Simulation summary

## Ag4 Pd5 Pt1 in P4/mmm
DFT (r2SCAN) results
remark: doubtful: a missing or small moment may come from starting with too little spin, or none
average DOS within approximately ±0.4 eV of the Fermi level: 0.754 states/eV per atom

## Mg3Au2In in Pmc21, Zn substituting for In, 1 in 4
DFT-PBEsol results
average DOS within approximately ±0.4 eV of the Fermi level: 0.294 states/eV per atom

## Co1 Ge1 Mn1 in P63/mmc, substitutional Ru on the Co site, 1 in 12
DFT-PBEsol results
average DOS within approximately ±0.4 eV of the Fermi level: 0.776 states/eV per atom
spin polarisation near the Fermi level: -10.26 %
M_tot per cell: 34.72 μB
largest on-site spin moment: 2.537 μB

## Au4 Ni1 Zn3 in P4/mmm, neutral Au vacancy (next to 6 Au and 8 Zn), 32-atom cell
DFT-PBEsol results
average DOS within approximately ±0.4 eV of the Fermi level: 0.451 states/eV per atom

## VIr3 in Pm-3m
PBEsol+SOC results
average DOS within approximately ±0.4 eV of the Fermi level: 0.712 states/eV per atom

## Ir3 Ni1 Sc4 in I4/mmm, substitutional Ru on the Ir site (site 1 of 2), 1 in 12
DFT-PBEsol results
average DOS within approximately ±0.4 eV of the Fermi level: 0.421 states/eV per atom

## indium metal (In) in Im-3m
OFR2 results
average DOS within approximately ±0.4 eV of the Fermi level: 0.497 states/eV per atom

## In3 Te1 in R-3m, neutral C at an interstitial site, 28-atom cell
r2SCAN+rVV10+SOC results
average DOS within approximately ±0.4 eV of the Fermi level: 0.358 states/eV per atom

## Mg5 Sr1 Zn2 in Immm
DFT (r2SCAN) results
average DOS within approximately ±0.4 eV of the Fermi level: 0.440 states/eV per atom

## Ge1 Rh4 Sb3 Sr2 in P-4m2, neutral Rh vacancy (site 1 of 3), 30-atom cell
DFT (r2SCAN) results
average DOS within approximately ±0.4 eV of the Fermi level: 0.575 states/eV per atom

## Ag6 Al1 in R-3
hybrid DFT (HSE06) results
average DOS within approximately ±0.4 eV of the Fermi level: 0.244 states/eV per atom

## As1 In4 N2 P1 in P1, substitutional S on the N site (site 1 of 2), 1 in 8
hybrid DFT (HSE06) results
average DOS within approximately ±0.4 eV of the Fermi level: 0.065 states/eV per atom

## As2 Ca1 Cu2 in P-3m1, substitutional Ge on the As site, 1 in 18
vdW-DF2 results
average DOS within approximately ±0.4 eV of the Fermi level: 0.628 states/eV per atom

## La2 P3 Rh4 Sc1 in P-4m2
GAM results
average DOS within approximately ±0.4 eV of the Fermi level: 0.651 states/eV per atom

## Zr2InC in R-3m, neutral B interstitial, 52-atom cell
DFT (r2SCAN) results
average DOS within approximately ±0.4 eV of the Fermi level: 0.311 states/eV per atom

## Mo1 Ni3 Pt4 in C2/m
vdW-DF-cx results
average DOS within approximately ±0.4 eV of the Fermi level: 1.388 states/eV per atom
largest on-site spin moment: 0.293 μB

## Ba1 H1 O2 V1 in P4/mmm, neutral Ba vacancy, 30-atom cell
r2SCAN+D3(BJ)-ATM results
average DOS within approximately ±0.4 eV of the Fermi level: 0.307 states/eV per atom
spin polarisation near the Fermi level: 99.84 %
M_tot per cell: 10 μB
largest on-site spin moment: 1.417 μB

## TaPd in P4/nmm, Pb substituting for Pd, 1 in 16
LDA (VWN) results
average DOS within approximately ±0.4 eV of the Fermi level: 0.704 states/eV per atom

## VAgGa in P4/nmm
HSEsol results
average DOS within approximately ±0.4 eV of the Fermi level: 0.298 states/eV per atom

## Cu1 Si4 Zr2 in Cmcm
DFT (LDA) results
average DOS within approximately ±0.4 eV of the Fermi level: 0.283 states/eV per atom

## A15 Nb3Ir, substitutional Re on the Ir site, 1 in 8
HSEsol results
average DOS within approximately ±0.4 eV of the Fermi level: 0.460 states/eV per atom

## Co2 Si2 Zr1 in I4/mmm, substitutional Ag on the Zr site, 1 in 5
hybrid DFT (HSE06) results
average DOS within approximately ±0.4 eV of the Fermi level: 0.286 states/eV per atom

## La2PdSi3 in Fmmm
TM results
average DOS within approximately ±0.4 eV of the Fermi level: 0.463 states/eV per atom

## Rb3PtO4 in I4/mmm
r2SCAN+D3(BJ) results
average DOS within approximately ±0.4 eV of the Fermi level: 0.948 states/eV per atom